First-principles data

| compound | symmetry | system | theory | longest Se–neighbour distance in the first coordination sphere [Å] | strain along the (001) plane normal [%] |
|---|---|---|---|---|---|
| MgZn3S3Se | Amm2 | biaxially strained by -3% in the (001) plane | r2SCAN | 2.440 | 3.607 |